Calculated properties

According to r2SCAN+rVV10, PbReO3F3 in R3 has a magnetization M of 0.00 μ_B/atom.
At the r²SCAN level, Nb6Bi in P4/nmm shows a magnetization M of 0.00 μ_B/atom.
According to r²SCAN, CrNi in P4/mmm has a magnetization M of 0.10 μ_B/atom.
At the HSE level, Mg₃MoN₄ in I4̄2m shows a magnetization M of 0.00 μ_B/atom.
At the r²SCAN level, CuHfZr₃Ta₃O₁₆ in P1 shows a magnetization M of 0.00 μ_B/atom.
According to r²SCAN, ScZr₂N₃F₂ in Cmcm has a magnetization M of 0.00 μ_B/atom.
According to r²SCAN, Cs3CuSiTe4 in Cm has a magnetization M of 0.00 μ_B/atom.
At the r2SCAN+rVV10 level, LiGeS₂ in R3̄m shows a magnetization M of 0.00 μ_B/atom.
According to r²SCAN, CaRh₂O₄ in P4₁22 has a magnetization M of 0.00 μ_B/atom.
According to r²SCAN, NaAgAs₂ in Pna2₁ has a magnetization M of 0.00 μ_B/atom.
According to r²SCAN, Zr₅N₆ in C2/m has a magnetization M of 0.00 μ_B/atom.
At the r2SCAN+rVV10 level, caesium tetrachloromercurate in P2₁2₁2 shows a magnetization M of 0.00 μ_B/atom.
According to r2SCAN+rVV10, LiZrRhSn in F4̄3m has a magnetization M of 0.00 μ_B/atom.
According to GGA-PBEsol, Hf₃CN in R3m has a magnetization M of 0.00 μ_B/atom.
At the r²SCAN level, Ni₄SiTe₂ in R3̄m shows a magnetization M of 0.00 μ_B/atom.
At the HSE level, RaNbO₃ in P6₃/mmc shows a magnetization M of 0.00 μ_B/atom.